Crystal & Symmetry & Case & Theory & Remark & Result \\
\hline
V$_{2}$Sn$_{2}$S$_{5}$Se$_{3}$ & Pm & arsenic on the selenium site (As$_\text{Se}$) (site 2 of 3), substitution level 1/6 & PET-OMat-S (machine-learned potential) & doubtful: it includes the strain energy of another functional's geometry & ΔE$_{sub}$ 0.93 eV \\
intermetallic Au$_{2}$In & Cmc2$_{1}$ & - & hybrid DFT (HSE06) & doubtful: it includes the strain energy of another functional's geometry & ΔE$_{f}$ -0.16 eV/atom \\
Ni2Sn & P63/mmc & Pd substituting for Ni (11-fold site), 1 in 24 & r2SCAN+rVV10 & doubtful: it includes the strain energy of another functional's geometry & ΔE$_{sub}$ -0.14 eV \\
C15 TiCo2 & Fd-3m & Cd substituting for Ti, 1 in 8 & hybrid DFT (HSE06) & - & ΔE$_{sub}$ 1.51 eV \\